Simulation summary

amorphous Si3N4 with 4.3 NH2 and 4.3 NH per nm², reaction phenol → OPh* + H* (by O-H scission, opening one of the surface's Si-N bonds), 1.16 nm² cell by r²SCAN+rVV10 (remark: one patch of a glass that a learned potential made; the slab has a lower form) → H-N distance at the transition state (a bond that the reaction forms) 1.02 Å, O-Si distance at the transition state (a bond that the reaction forms) 2.34 Å, O-H distance at the transition state (a bond that the reaction breaks) 2.26 Å, N-Si distance at the transition state (a bond that the reaction breaks) 1.92 Å, lower bound on the transition state's imaginary frequency 134 cm-1, zero-point correction to the transition-state energy (relative to the separated reactants) 0.03 eV
TiN(100) (clean surface), reaction BuCN → C5H8N* + H* (by C-H scission, with the H going to the surface's N; BuCN = pentanenitrile), surface cell area 1.16 nm² by r²SCAN+rVV10 → H-N distance at the transition state (a bond that the reaction forms) 1.32 Å, C-H distance at the transition state (a bond that the reaction breaks) 1.42 Å, lower bound on the transition state's imaginary frequency 1232 cm-1
OH-terminated amorphous SiO2 (4.1 OH/nm²), reaction O-SiH(NMe2)2* → O-SiH(NMeCH2)* + HNMe2 (hydrogen transfer between ligands; following O-H* + SiH(NMe2)3 → O-SiH(NMe2)2* + HNMe2; the grafted Si is bonded to one O of the surface), 1.45 nm² supercell by r²SCAN+rVV10 (remark: one patch of a glass that a learned potential made) → H-N distance at the transition state (a bond that the reaction forms) 1.15 Å, Si-C distance at the transition state (a bond that the reaction forms) 2.24 Å, C-H distance at the transition state (a bond that the reaction breaks) 1.71 Å, Si-N distance at the transition state (a bond that the reaction breaks) 1.84 Å, lower bound on the transition state's imaginary frequency 770 cm-1